Simulation summary

r²SCAN+rVV10 run on Zr₂BI₂ in P-3m1 finished: magnetic moment = 0.00 μB/atom
GGA-PBE run on Mn₂O(PO₄) in I4₁/amd finished: magnetic moment = 0.00 μB/atom
r²SCAN run on NbMn₆Ga₂Ge₄ in P6/mmm finished: magnetic moment = 1.00 μB/atom
GGA-PBE run on CaY2SnO6 in P1 finished: magnetic moment = 0.00 μB/atom
r²SCAN run on BaSrCa₂Te₄ in P4/nmm finished: magnetic moment = 0.00 μB/atom
r²SCAN run on CuGaSi2As4 in I-42m finished: magnetic moment = 0.00 μB/atom
r²SCAN+rVV10 run on Ta₃NbS₂ in P4mm finished: magnetic moment = 0.00 μB/atom
r²SCAN+rVV10 run on AcCl₃ in P6₃/m finished: magnetic moment = 0.00 μB/atom
r²SCAN run on Na₂TiO₃ in C2/c finished: magnetic moment = 0.00 μB/atom
r²SCAN run on Pt3Au in I4/mmm finished: magnetic moment = 0.00 μB/atom
HSE06 run on Cs2ScAlS4 in C2 finished: magnetic moment = 0.00 μB/atom
r²SCAN+rVV10 run on La₂SnCl₂ in P-3m1 finished: magnetic moment = 0.00 μB/atom
r²SCAN+rVV10 run on WTe₂ in R-3m finished: magnetic moment = 0.00 μB/atom
GGA-PBE run on half-Heusler TiNiSn in F-43m finished: magnetic moment = 0.00 μB/atom
HSE06 run on Rb₂FeF₄ in I4/mmm finished: magnetic moment = 0.00 μB/atom
r²SCAN run on LiEuHfF₇ in Cmcm (remark: the magnetic order is undecided) finished: magnetic moment = 0.70 μB/atom
GGA-PBE run on SrCrHO₂ in Pmma finished: magnetic moment = 0.00 μB/atom
r²SCAN+U run on Mn₃SbO₆ in R3 finished: magnetic moment = 0.40 μB/atom
r²SCAN run on BaHgBO₃ in C2/m finished: magnetic moment = 0.00 μB/atom
r²SCAN run on Ba₂TaO₃(BO₃) in P2₁/m finished: magnetic moment = 0.00 μB/atom
r²SCAN+rVV10 run on K₆U₂Mo₄O₂₁ in P-1 finished: magnetic moment = 0.00 μB/atom
r²SCAN run on YbAg in Pm-3m finished: magnetic moment = 0.00 μB/atom
r²SCAN run on ZrMn₄Al₈ in I4/mmm finished: magnetic moment = 0.74 μB/atom
r²SCAN run on NaMn₂SbSe in I4mm finished: magnetic moment = 0.00 μB/atom
r²SCAN run on MnPd₃N in Pm-3m (remark: the magnetic order is undecided) finished: magnetic moment = 0.00 μB/atom
r²SCAN+rVV10 run on (H₃O)Br·H₂O in Pmc2₁ finished: magnetic moment = 0.00 μB/atom
r²SCAN+rVV10 run on Li₂BaSnS₄ in I-42m finished: magnetic moment = 0.00 μB/atom
r²SCAN run on Sc₂Pd₃AgSi₄ in P4/nmm finished: magnetic moment = 0.00 μB/atom
GGA-PBE run on La₃Fe₂O₁₀ in C2/m finished: magnetic moment = 0.00 μB/atom
GGA-PBE run on inverse perovskite Tb₃InN (remark: 4f moments left out) finished: magnetic moment = 0.00 μB/atom
r²SCAN run on K₂La₂MnO₅ in R3m finished: magnetic moment = 0.00 μB/atom
r²SCAN run on InAlSiS₄ in I-4 finished: magnetic moment = 0.00 μB/atom